Within scalar-relativistic r²SCAN, a neutral Ne atom interacting with a neutral As atom in vacuum (for the lowest state found, signed by the polarity of the arsenic end) is found to have an electric dipole moment at an internuclear distance of 2.8 Å of -0.31 D, an electric dipole moment at an internuclear distance of 3 Å of -0.19 D and an electric dipole moment at an internuclear distance of 3.25 Å of -0.10 D.
gaseous Ir(SiCl2F)F5 was studied in ωB97X-D3(BJ) (remark: a species has a lower, rearranged form), where its magnitude of the dipole moment equals 3.45 D.